We ran transition-state theory on HSE06-D3(BJ)//r²SCAN+rVV10 on the reaction Hf(NMe2)4 → HfC8H24N4(H)* (in which the surface's O-H bond parts, with what it took from the surface in brackets; Hf(NMe2)4 = tetrakis(dimethylamido)hafnium) at a full inhibitor layer of benzoic acid (bound by PhCOOH + OH* → C7H5O2* + H2O; 5.0 per nm²), less one molecule per cell, on amorphous HfO2 surface bearing 6.7 OH groups per nm² (1.19 nm² slab cell, gas phase at 10 Pa) (remark: not checked against measurements; from a constrained structure, not a true saddle; one patch of a glass that a learned potential made; the product can fall back, so it assumes a further step that takes 1 s; with estimated vibrations) and found that its log10(r_net / s⁻¹) per site at 150 °C, competing reactions neglected is -20.8, its log10(r_net / s⁻¹) per site at 250 °C, competing reactions neglected is -20.8 and its log10(r_net / s⁻¹) per site at 350 °C, competing reactions neglected is -20.8.